Simulation summary

HSE gives monoclinic HfO2 (P21/c) a calculated widest gap near the Fermi level of 5.562 eV and a calculated gap between filled and empty levels of 5.562 eV. Experimentally, it has a band gap of 5.8 eV (monoclinic).